First-principles data

Cl trapped at a vacancy of Mo in MoSi2 (space group I4/mmm) was studied in RPBE on rescaled r2SCAN geometries (remark: not checked against measurements), where its log10 of the vacancy concentration per host atom required to trap 50% of the Cl at 100 °C equals -72.4, its log10 of the vacancy concentration per host atom required to trap 50% of the Cl at 400 °C equals -40.4 and its log10 of the vacancy concentration per host atom required to trap 50% of the Cl at 800 °C equals -25.4.
One Cl atom captured by the Al monovacancy in Ti2AlC (space group P6_3/mmc) was studied in PBEsol on rescaled r2SCAN geometries (remark: not checked against measurements), where its log10 of the vacancy concentration per host atom required to trap 50% of the Cl at 100 °C equals -50.0, its log10 of the vacancy concentration per host atom required to trap 50% of the Cl at 400 °C equals -28.4 and its log10 of the vacancy concentration per host atom required to trap 50% of the Cl at 800 °C equals -18.4.
Within PBEsol on rescaled r2SCAN geometries, one Cl atom captured by the P monovacancy in MoP (space group P-6m2) (remark: not checked against measurements) is found to have a log10 of the vacancy concentration per host atom required to trap 50% of the Cl at 100 °C of -87.0, a log10 of the vacancy concentration per host atom required to trap 50% of the Cl at 400 °C of -48.5 and a log10 of the vacancy concentration per host atom required to trap 50% of the Cl at 800 °C of -30.7.
Cl trapped at a vacancy of Ti in Ti2N (space group P42/mnm) was studied in RPBE on rescaled r2SCAN geometries (remark: not checked against measurements; the lowest interstitial has a host atom off its site, which may take a high barrier to reach; in the undisturbed crystal it would dissolve less, bind to vacancies more strongly and perhaps move faster), where its log10 of the vacancy concentration per host atom required to trap 50% of the Cl at 100 °C equals -33.1, its log10 of the vacancy concentration per host atom required to trap 50% of the Cl at 400 °C equals -18.4 and its log10 of the vacancy concentration per host atom required to trap 50% of the Cl at 800 °C equals -11.6.